Simulation summary

| formula | space group | case | functional | result | measured |
|---|---|---|---|---|---|
| monoclinic WZnO$_4$ | C2/m | - | r2SCANh | computed VBM–CBM gap 3.55 eV | - |
| Th2S3-type Ti$_2$O$_3$ | Pnma | - | r2SCAN+U | G 137 GPa; Young's modulus E 338 GPa | Ti2O3 (R-3c): shear modulus 94.5 GPa |
| CuTeSeI | P21/c | temperature: 600, bands: hse06, carriers: holes, doping: 19 | phonons at Γ and the response to a field (r2SCAN+rVV10) | static dielectric constant ε$_s$ (AMSET input) 12.9; effective polar phonon frequency in energy units 10 meV | - |
| tetragonal PtBaSi$_3$(112) surface | I4mm | - | DFT (r2SCAN) | γ$_{surf}$ 0.85 J m⁻² | - |